Simulation summary

| crystal | system | theory | remark | result |
|---|---|---|---|---|
| interstitial H in amorphous Ga-Zn oxide (Ga:Zn = 1:1) | mean over sites | HSE06 | a learned potential made the glass; not checked against measurements; in r2SCAN it would probably ionise first at some sites; a larger cell would probably lower r2SCAN's barrier at some sites | Ea,min of the single hop from H on metal to hydroxyl, q = -1 1.41 eV |
| oxygen vacancy (V_O) in amorphous indium gallium zinc oxide with In:Ga:Zn = 3:2:1 | mean of the values at the individual sites | HISS | a learned potential made the glass; not checked against measurements | lowest single-step vacancy migration energy, charge state +2 0.66 eV |